Computed values

Formula & Symmetry & Theory & Hole mass (harmonic mean over directions) [m_e] & experimental value \\
\hline
zincblende gallium monoarsenide & F-43m & DFT (r2SCAN) & 0.117 & hole mass 0.5 m_e (zinc blende) \\